Formula, Space group, System, Theory, Unoccupied surface-state depth (E_c − E_ss) [eV], Scalar surface stress ½ Tr f (positive if tensile) [N/m]
orthorhombic ZnNi₄O₅ (105) surface, "Immm, orthorhombic", "top layer ZnNi₄O₅, then ZnNi₄O₅", r2SCAN+U, 0.33, 3.7
tetragonal Cu₄TiSe₄ (101) surface, "I4̄2m, tetragonal", "top layer half a plane of Cu, then Se, Cu, Se and CuTi", r²SCAN, 0.19, -0.7